LiSr2Fe2N3 (C2/c) by r²SCAN → density-of-states mass of the electrons 4.09 mₑ, electron mass in the lightest direction 0.66 mₑ, electron mass in the heaviest direction 7.03 mₑ, electrons' distance to the next band at their edge 0.46 eV, density-of-states mass of the holes 1.76 mₑ, hole mass in the lightest direction 0.39 mₑ
Cd(OH)2 (Cm) by the Bethe-Salpeter equation (on r2SCAN's bands) → binding energy of the lowest singlet exciton by the Bethe-Salpeter equation 0.433 eV, height of the lowest singlet exciton above the lowest triplet 39.2 meV
Th2O2NF (R-3m) by r²SCAN → calculated least direct gap 3.41 eV
zirconium lead hydride (Zr2PbH) (I4/mcm) by PBEsol → resistivity at 300 K of a square wire 8 nm wide 33.8 μΩ cm